{"formula": "tetragonal MgNi3", "sg": "P-4m2, tetragonal", "case": "V_Ni^0 defect (12-fold site), Mg-rich case, periodic cell with 24 atoms", "xc": "optB88-vdW", "remark": "doubtful: it includes the strain energy of another functional's geometry", "formation energy E_f [eV]": 0.83}
{"formula": "orthorhombic MnSnSb2O8", "sg": "Cmmm, orthorhombic", "case": "(010) surface, thickness t = 10.2 Å", "xc": "PBEsol", "remark": "not the ground state", "vacuum work function [eV]": 5.40}
{"formula": "Cs2HgSnTe4", "sg": "I-42m", "case": "(100) surface, 4.5 Å film", "xc": "r²SCAN", "electron affinity (EA) [eV]": 3.46}
{"formula": "BaPd5Au7", "sg": "Imm2", "xc": "PET-OMat-S (machine-learned potential)", "formation energy from the elements [eV/atom]": -0.26}
{"formula": "monoclinic La3Ru2Zn9", "sg": "C2/m, monoclinic", "case": "Y_La defect (17-fold site), substituted fraction x = 1/6", "xc": "HSE06", "energy of substitution [eV]": -0.12}
{"formula": "IrBiTe", "sg": "P213", "xc": "PET-OMAD-S (machine-learned potential)", "mean atomic volume [Å^3/atom]": 23.2}
{"formula": "monoclinic NbOBrI2", "sg": "C2, monoclinic", "case": "V_Br^0 defect, 30 atoms/cell", "xc": "PBEsol", "net spin magnetic moment per cell [μ_B]": 1}
{"formula": "tetragonal CaMg2ZnN", "sg": "P4/mmm, tetragonal", "xc": "LDA", "formation energy from the elements [eV/atom]": -0.48}
{"formula": "triclinic Ag2AlAsS4", "sg": "P1, triclinic", "case": "He_i^0 defect, 32-atom host supercell, chemical potentials taken from the elemental phases", "xc": "r²SCAN", "formation energy E_f [eV]": 0.56}
{"formula": "triclinic NaCaNi4In4", "sg": "P-1, triclinic", "xc": "PET-OMat-S (machine-learned potential)", "mean atomic volume [Å^3/atom]": 20.4}
{"formula": "orthorhombic Ca2ZrO4", "sg": "Pbam, orthorhombic", "case": "(100) surface, thickness t = 5.7 Å", "xc": "r²SCAN", "electron affinity (EA) [eV]": 2.85}
{"formula": "rhombohedral Mn5Al8", "sg": "R3m, rhombohedral", "case": "Zn_Al defect (next to 8 Al and 3 Mn), substituted fraction x = 1/16", "xc": "WC", "N(E) within ~0.4 eV of E_F [states/eV per atom]": 0.662, "near-E_F spin polarization [%]": -14.80, "net spin magnetic moment per cell [μ_B]": 3.789, "largest local spin magnetic moment μ_spin [μ_B]": 1.579}
{"formula": "tetragonal BaMg4GeSi2", "sg": "P4/mmm, tetragonal", "case": "V_Ba^0 defect, 32 atoms/cell", "xc": "HSE06", "N(E) within ~0.4 eV of E_F [states/eV per atom]": 0.198}
{"formula": "monoclinic ordered Ge1.5Si1.5C", "sg": "Pm, monoclinic", "xc": "GFN1-xTB (tight binding)", "mean atomic volume [Å^3/atom]": 18.0}
{"formula": "CaLa4Au5", "case": "(110) film, about 10 Å thick ({110} on the underlying cubic axes), with Sr for the outermost Ca", "xc": "HSE06", "vacuum work function [eV]": 2.78}
{"formula": "MoReS2Te2", "sg": "Imm2", "case": "neutral S-on-Re antisite, 24-atom cell", "xc": "r²SCAN", "N(E) within ~0.4 eV of E_F [states/eV per atom]": 0.363}
{"formula": "orthorhombic ordered Rb0.5Li0.5HCl2", "sg": "I222, orthorhombic", "xc": "AM05", "mean atomic volume [Å^3/atom]": 24.3}
{"formula": "hexagonal Mg14YSn", "sg": "P-6m2, hexagonal", "case": "V_Mg^0 defect (next to 10 Mg and 2 Sn), 32-atom host supercell, chemical potentials taken from the elemental phases", "xc": "r²SCAN", "remark": "doubtful", "formation energy E_f [eV]": 0.83}
{"formula": "triclinic Zr8OsRu", "sg": "P-1, triclinic", "xc": "PET-OMAD-S (machine-learned potential)", "polycrystalline shear wave velocity [km s⁻¹]": 2.239, "θ_D^el [K]": 274.9}
{"formula": "ErPd2Sn", "sg": "Fm-3m", "xc": "OFR2", "magnetization M [μ_B/atom]": 0.70}
{"formula": "trigonal CaMgPd2Ga2", "sg": "P-3m1, trigonal", "case": "Au_Pd defect, substituted fraction x = 1/12", "xc": "r²SCAN+SOC", "N(E) within ~0.4 eV of E_F [states/eV per atom]": 0.396}
{"formula": "orthorhombic Eu2OI2", "sg": "Ibam, orthorhombic", "case": "F_O defect, substituted fraction x = 1/6", "xc": "r²SCAN", "computed energy of the lowest unoccupied state relative to the highest occupied state [eV]": 0.000}
{"formula": "In2GaAs3", "sg": "C2221", "case": "(110) surface, 17.0 Å film", "xc": "HSEsol", "computed smallest direct gap [eV]": 1.294}
{"formula": "rhombohedral RbScPo2", "sg": "R-3m, rhombohedral", "xc": "LC-ωPBE", "mean atomic volume [Å^3/atom]": 35.7}